DFT results

| Crystal | Theory | Lowest optical phonon at the zone centre (negative if imaginary) [cm⁻¹] | Mean lattice thermal conductivity at 300 K [W/(m K)] | Mean lattice thermal conductivity at 300 K with a single isotope of each element [W/(m K)] |
|---|---|---|---|---|
| sinoite (Si2N2O) | r²SCAN | 184.9 | 92.29 | 93.88 |